| formula | symmetry | measured | theory | E_f [eV/atom] |
|---|---|---|---|---|
| cesium titanium niobium oxide (CsTiNbO₅) | Pnma, orthorhombic | - | HSE06+D3 | -2.84 |
| cobalt iron technetium oxide (CoFe₂TcO₆) | R3, rhombohedral | - | r²SCAN+U | -1.63 |
| vanadium cobalt silicide (VCoSi) | Pnma, orthorhombic | - | r2SCAN | -0.55 |
| Cs₃PO₄ | Pnma, orthorhombic | formation enthalpy -1909 kJ/mol (298 K) | r2SCAN | -2.34 |
| rubidium silver cadmium telluride (RbAgCdTe₂) | I-4m2, tetragonal | - | HSE06+D3 | -0.67 |
| scandium indium selenide (ScInSe₃) | Fddd, orthorhombic | - | HSE06 | -1.23 |
| strontium oxide (SrO₂) | C2/c, monoclinic | SrO2 (I4/mmm): formation enthalpy -633.4 kJ/mol (298 K) | rev-vdW-DF2 | -2.11 |
| titanium vanadium aluminum nitride (TiVAlN) | P6₃mc, hexagonal | - | r2SCAN | -1.08 |
| TlSb₂I₃ | C2/m, monoclinic | - | r²SCAN+rVV10 | -0.35 |
| NaLi₂Ca₃Mg₃SbAs₂Te₃ | P3m1, trigonal | - | r2SCAN | -1.22 |
| NaInGeO₄ | Pnma, orthorhombic | - | HSE06 | -1.77 |
| calcium aluminum oxide (Ca₃AlO) | Pm-3m, cubic | - | PBEsol | -1.32 |
| cesium lithium aluminum fluoride (CsLiAlF₅) | Imma, orthorhombic | - | r²SCAN+rVV10 | -3.55 |
| BeInGaSnAs4 | I-4 | - | r2SCAN | -0.33 |
| intermetallic Hf₂TaRe₃ | P4₃32, cubic | - | r2SCAN | -0.43 |
| Sb₂TeSe₂ | P-3m1, trigonal | - | r²SCAN+rVV10 | -0.19 |